Simulation summary

Crystal & Space group & System & Method & Remark & Energy of formation [eV/atom] \\
\hline
monoclinic Bi$_3$SbS$_3$Te$_3$ & No. 8 & - & PET-MAD-S 1.6+D3(BJ) (machine-learned potential) & - & -0.30 \\
orthorhombic YSc$_2$In$_2$N$_5$ & No. 71 & - & PBEsol & - & -1.10 \\
WP2 & C2/m & - & PET-OMAD-S (machine-learned potential) & - & -0.49 \\
NaLiTa2O6 & Cmmm & - & MACE-MPA-0 (machine-learned potential) & - & -2.79 \\
Nb2Al5Ga & C222 & - & MACE-MPA-0 (machine-learned potential) & - & -0.42 \\
Hf2TiNbO8 & I-4m2 & - & MACE-MPA-0 (machine-learned potential) & - & -3.18 \\
monoclinic HfZrTi$_2$Se$_8$ & No. 10 & two-dimensional crystal, 1L nanosheet & SevenNet-l3i5 (machine-learned potential) & doubtful: it includes the strain energy of another functional's geometry & -1.21 \\
W$_3$Se$_5$S & - & two-dimensional crystal & PBEsol & - & -0.64 \\